Q: What does GGA-PBEsol give for tetragonal CoCuNdP₂ in No. 119?
A: The near-Fermi-level density of states (DOS, window half-width ≈ 0.2 eV) is 1.516 states/eV per atom, the spin polarization near EF is 72.71 % and the highest spin moment of any atom is 2.943 Bohr magnetons.

Q: What does WC give for orthorhombic PbFe₅ in No. 65?
A: The near-Fermi-level density of states (DOS, window half-width ≈ 0.2 eV) is 0.884 states/eV per atom, the spin polarization near EF is -44.96 % and the highest spin moment of any atom is 2.606 Bohr magnetons.

Task: estimate the r²SCAN result for Nb2MnFeIr2Al2 in P-4m2 (-0.75% biaxial strain in the (001) plane).
Answer: near-Fermi-level density of states (DOS, window half-width ≈ 0.2 eV) 0.182 states/eV per atom, spin polarization near EF 75.99 %, highest spin moment of any atom 1.671 Bohr magnetons, E(ε) − E(0) -51.79 meV/atom and average in-plane stress (tensile positive) -2.738 GPa

Q: What does mBEEF give for 1T-niobium disulfide (uniaxial strain ε = -0.5% along [0001])?
A: The near-Fermi-level density of states (DOS, window half-width ≈ 0.2 eV) is 0.603 states/eV per atom and the average Fermi velocity is 4.490 10⁵ m/s.

Q: What does r²SCAN give for orthorhombic V₂WC in No. 63 (uniaxial strain ε = +3% along [100])?
A: The near-Fermi-level density of states (DOS, window half-width ≈ 0.2 eV) is 0.449 states/eV per atom, the E(ε) − E(0) is 10.61 meV/atom and the σ (uniaxial, tension positive) is 10.05 GPa.

Task: estimate the LDA result for hexagonal AlTi₄GeC₂ in No. 187.
Answer: near-Fermi-level density of states (DOS, window half-width ≈ 0.2 eV) 0.368 states/eV per atom

Task: estimate the r²SCAN result for Ti3Rh2Cu2Al in Pmm2 (+0.8% biaxial strain in the (001) plane).
Answer: near-Fermi-level density of states (DOS, window half-width ≈ 0.2 eV) 0.840 states/eV per atom, E(ε) − E(0) 0.244 meV/atom and average in-plane stress (tensile positive) 0.656 GPa

Q: What does r²SCAN+D4 give for Al5N3Sb2 in I4/mmm (remark: doubtful)?
A: The near-Fermi-level density of states (DOS, window half-width ≈ 0.2 eV) is 0.332 states/eV per atom.

Task: estimate the GGA-PBEsol result for Au6Cu2Zn in Fmmm.
Answer: near-Fermi-level density of states (DOS, window half-width ≈ 0.2 eV) 0.312 states/eV per atom

Q: What does HSE give for monoclinic CuNi₃Co₃ in No. 8 (lattice parameters set to Co₃Pt₃Cu values)?
A: The near-Fermi-level density of states (DOS, window half-width ≈ 0.2 eV) is 0.260 states/eV per atom, the spin polarization near EF is -14.04 % and the highest spin moment of any atom is 2.416 Bohr magnetons.

Task: estimate the HSE result for monoclinic NiPd₂PtGe₄ in No. 6 (uniaxial strain ε = +1.5% along [001]).
Answer: near-Fermi-level density of states (DOS, window half-width ≈ 0.2 eV) 0.230 states/eV per atom

Task: estimate the r²SCAN result for Ca3CuN2O in P4/mmm (+3% uniaxial strain along [001]).
Answer: near-Fermi-level density of states (DOS, window half-width ≈ 0.2 eV) 0.543 states/eV per atom, E(ε) − E(0) 8.216 meV/atom and σ (uniaxial, tension positive) 5.621 GPa

Task: estimate the GGA-PBEsol result for face-centered cubic aluminum.
Answer: near-Fermi-level density of states (DOS, window half-width ≈ 0.2 eV) 0.383 states/eV per atom and average Fermi velocity 14.92 10⁵ m/s

Task: estimate the rev-vdW-DF2 result for trigonal Ge₃SSe₃Te₂ in No. 156.
Answer: near-Fermi-level density of states (DOS, window half-width ≈ 0.2 eV) 0.521 states/eV per atom

Task: estimate the r²SCAN result for tetragonal Pt₃W in No. 123.
Answer: near-Fermi-level density of states (DOS, window half-width ≈ 0.2 eV) 0.710 states/eV per atom and average Fermi velocity 5.637 10⁵ m/s

Q: What does r²SCAN-L give for monoclinic Cu₂Hg₃Ca₂ in No. 12?
A: The near-Fermi-level density of states (DOS, window half-width ≈ 0.2 eV) is 0.455 states/eV per atom.

Task: estimate the optB88-vdW result for rhombohedral Sn₆AuCu in No. 148.
Answer: near-Fermi-level density of states (DOS, window half-width ≈ 0.2 eV) 0.453 states/eV per atom

Q: What does SG4 give for orthorhombic Ru₃WZr₂Si₃ in No. 38 (+3% equibiaxial strain in (001))?
A: The near-Fermi-level density of states (DOS, window half-width ≈ 0.2 eV) is 0.621 states/eV per atom, the E(ε) − E(0) is 28.23 meV/atom and the average in-plane stress (tensile positive) is 9.505 GPa.

Q: What does vdW-DF give for tetragonal ordered Hf₀.₂Zr₀.₈Zn in No. 123?
A: The near-Fermi-level density of states (DOS, window half-width ≈ 0.2 eV) is 0.299 states/eV per atom.

Task: estimate the LDA result for orthorhombic Ni₄RhFe in No. 38.
Answer: near-Fermi-level density of states (DOS, window half-width ≈ 0.2 eV) 1.104 states/eV per atom, spin polarization near EF -44.16 % and highest spin moment of any atom 2.722 Bohr magnetons

Q: What does r²SCAN give for hexagonal InFe₃ in No. 194 (parallel (FM) spin order)?
A: The near-Fermi-level density of states (DOS, window half-width ≈ 0.2 eV) is 0.504 states/eV per atom, the spin polarization near EF is -35.90 % and the highest spin moment of any atom is 2.733 Bohr magnetons.

Task: estimate the GGA-PBEsol result for tetragonal CrTa₂ in No. 139 (uniaxial strain ε = +0.5% along [110]).
Answer: near-Fermi-level density of states (DOS, window half-width ≈ 0.2 eV) 1.136 states/eV per atom, average Fermi velocity 3.919 10⁵ m/s, E(ε) − E(0) 0.039 meV/atom and σ (uniaxial, tension positive) 0.410 GPa

Task: estimate the r²SCAN+D3(BJ) result for monoclinic IrZrSr₂O₆ in No. 12.
Answer: near-Fermi-level density of states (DOS, window half-width ≈ 0.2 eV) 0.341 states/eV per atom, spin polarization near EF -90.67 % and highest spin moment of any atom 0.523 Bohr magnetons

Task: estimate the TPSS result for tetragonal Ag₆SrAs₂ in No. 123.
Answer: near-Fermi-level density of states (DOS, window half-width ≈ 0.2 eV) 0.342 states/eV per atom